Computed values

Calculations on the Zn_Ni substitutional defect at the (110) twin boundary in MnP-type NiSi (Γ = 1/0.68 atoms/nm²) with DFT-r2SCAN (remark: not checked against measurements; the fracture surfaces are metastable) yield an effect of solute on work of separation, per solute atom, Rice-Wang (positive = cohesion-enhancing, negative = embrittling), ground-state solute site on either fracture surface of -1.27 eV, a work of separation with solute minus that without, per area (solute at the most stable site of either fracture surface) of -0.30 J/m² and an E_seg^FS (substitutional in bulk NiSi → lowest-energy site on either fracture surface, negative = bound) of -1.82 eV. With DFT-PBEsol, we obtain for N at the Ru(0001)/Si-terminated 3C-SiC(111) coincidence interface (one solute per 0.76 nm² of interface, lattice-matched at 4:3 surface cells with a 30° twist, mismatch strain of 1.4% and 1.4% taken up by SiC) (remark: the same calculation in r2SCAN missed its lab check; an idealized interface, with no sites tried inside the SiC; includes a transfer of charge that parted faces wouldn't have) a Rice-Wang embrittlement energy per solute atom, signed negative for embrittlers and positive for cohesion enhancers, solute ending up on the SiC fracture surface of -1.55 eV. Calculations on B solute at the CSL-matched Mo(110)‖Ru(0001) interface (A = 1.05 nm² per solute, coincidence lattice of 15:16 surface meshes, azimuthal rotation 24.7°, Ru strained by 3% and 0.9%) with DFT-r2SCAN (remark: this method missed its lab check; an idealized interface, with no sites tried inside the Ru) yield an effect of solute on work of separation, per solute atom, Rice-Wang (positive = cohesion-enhancing, negative = embrittling), Mo-side fracture surface carrying the solute of 0.25 eV and a change in ideal work of separation per area, solute remaining on the Mo surface of 0.04 J/m². With DFT-PBEsol, we obtain for Si_Al substitutional defect at the coincidence-site interface of Al3Sc(111) and Ta-terminated WC-structured TaN(0001) (one solute per 0.87 nm² of interface, lattice-matched at 1:4 surface cells with a 0° twist, mismatch strain of -1.6% and -1.6% taken up by TaN) (remark: the same calculation in r2SCAN missed its lab check; an idealized interface, with no sites tried inside the TaN; the conductor would break within itself first) a Rice-Wang embrittlement energy per solute atom, signed negative for embrittlers and positive for cohesion enhancers, solute ending up on the TaN fracture surface of 0.72 eV. Calculations on C interstitial at the coincidence-site-lattice interface between NiAl(110) and Ta-terminated TaN(0001) with the WC structure (one solute per 1.51 nm² of interface, lattice-matched at 13:20 surface cells with a 16.1° twist, mismatch strain of 1.5% and -0.6% taken up by TaN) with DFT-PBEsol (remark: the same calculation in r2SCAN missed its lab check; an idealized interface, with no sites tried inside the TaN; a lower, rearranged form isn't counted; the conductor would break within itself first) yield a Rice-Wang embrittlement energy per solute atom, signed negative for embrittlers and positive for cohesion enhancers, solute ending up on the NiAl fracture surface of 1.04 eV. With DFT-PBEsol, we obtain for the Mo_Si substitutional defect at the (011) twin boundary in C54-type TiSi2 (1.13 nm² of boundary area per solute atom, cell axes in order of increasing length a, b, c) (remark: not checked against measurements; the fracture surfaces are metastable) an effect of solute on work of separation, per solute atom, Rice-Wang (positive = cohesion-enhancing, negative = embrittling), ground-state solute site on either fracture surface of -0.55 eV. With RPBE, we obtain for P at the Σ9 (114)[1-10] symmetric tilt grain boundary in bcc Mo (one solute atom per 0.84 nm²) (remark: only its sign in r2SCAN was checked against measurements) an effect of solute on work of separation, per solute atom, Rice-Wang (positive = cohesion-enhancing, negative = embrittling), ground-state solute site on either fracture surface of -1.01 eV. With DFT-r2SCAN, we obtain for interstitial O at the coincidence interface of Al3Sc(111) with Si-terminated 3C-SiC(111) (one solute per 1.16 nm² of interface, lattice-matched at 4:13 surface cells with a 13.9° twist, mismatch strain of 4.1% and 4.1% taken up by SiC) (remark: this method missed its lab check; an idealized interface, with no sites tried inside the SiC; the conductor would break within itself first; includes a transfer of charge that parted faces wouldn't have) a Rice-Wang embrittlement energy per solute atom, signed negative for embrittlers and positive for cohesion enhancers, solute ending up on the SiC fracture surface of 1.06 eV and a ΔW_sep (solute on the SiC fracture surface) of 0.15 J/m².